First-principles data

* clean Rh(111), surface Rh atom (bonded to 9 Rh, and to N of the adsorbate; 0.1 Å above the adsorbate-free surface's top heavy atom) beside intact adsorbed HNEt2, coverage 1.01 × 10¹⁴ cm⁻²: RPBE ΔSCF on r²SCAN+rVV10 geometries (remark: its lab check passed, but had no case like this) core-level Rh 3d5/2 binding energy (from the Fermi level, calibrated to one measured line) 307.11 eV, core-level Rh 3d5/2 binding-energy shift (relative to the substrate's own line) -0.11 eV